First-principles data

With r2SCAN, we obtain for LuAl [Pm-3m] a G-modulus of 42 GPa and an elastic modulus of 106 GPa.
Calculations on Cr₂O₅ [Pmmn] with r2SCAN+rVV10 yield a mean atomic volume of 12.6 Å³ per atom.
Calculations on Ag2HgS2 [C2/m] with HSE06 yield a theoretical electronic band gap of 1.30 eV.
With r2SCAN+rVV10, we obtain for Ca₂CuO₂Cl₂ [I4/mmm] a volumetric mass density of 3.72 g/cm^3, a formation energy with respect to competing phases of -4 meV atom⁻¹ and an E_coh per atom of 4.82 eV/atom.
Calculations on MgNi2O4 [I41/amd] with r2SCAN+U yield a mean atomic volume of 10.0 Å³ per atom.
Calculations on NiAs-type PtSn with PBE yield a volumetric mass density of 12.47 g/cm^3, a formation energy with respect to competing phases of -91 meV atom⁻¹, an E_coh per atom of 4.92 eV/atom and a total density of states (TDOS) at E_F of 0.38 per eV per atom. As measured, PtSn (P63/mmc) has a density of 13.18 g/cm³ (niggliite, nickeline group).
Calculations on YMnPt [P4/nmm] with r2SCAN yield a mean atomic volume of 20.2 Å³ per atom.
Calculations on IrAsTe [P2₁3] with r2SCAN yield a volumetric mass density of 10.99 g/cm^3 and a formation energy with respect to competing phases of -55 meV atom⁻¹. Measurements on IrAsTe (pyrite-type derivative) find a density of 11.19 g/cm³ (298 K, X-ray density).
With r2SCAN+rVV10, we obtain for Co₂CrO₆ [P3̄1m] an E_f of -1.34 eV/atom.
With PBE, we obtain for K₃TaTe₄ [P4̄2₁c] a volumetric mass density of 4.10 g/cm^3, a formation energy with respect to competing phases of -50 meV atom⁻¹ and an E_coh per atom of 3.34 eV/atom.
With r2SCAN+rVV10, we obtain for K2CuPdCl6 [Pc] a mean atomic volume of 24.3 Å³ per atom.
With a learned potential, which relaxed it where DFT didn't, we obtain for Ba₂Ce₂Mg₂N₅ [P3̄m1] a volume after relaxation with a machine-learning potential only of 16.59 Å³ per atom, a formation energy after relaxation with a machine-learned potential only of -1.058 eV/atom and an E_hull (ML potential only, no DFT relaxation) of 45 meV atom⁻¹.
Calculations on Ta₂W₅C₂ [I4/mmm] with r2SCAN yield a G-modulus of 159 GPa and an elastic modulus of 409 GPa.
Calculations on Ta₂CoC MAX phase (spin polarization neglected) with r2SCAN yield a G-modulus of 92 GPa and an elastic modulus of 245 GPa.
With r2SCAN, we obtain for KCrH₃ [Pm3̄m] a site magnetic moment (max.) of 2.99 μ_B, a saturation magnetization of 0.79 T, a magnitude of the spin polarisation of the Fermi-level density of states of 100 % and an E(lowest non-FM order) − E(FM) of 124 meV per magnetic atom.
Calculations on Ti₄NbMoAl₂ [I4/mmm] with r2SCAN yield a theoretical electronic band gap of 0.00 eV.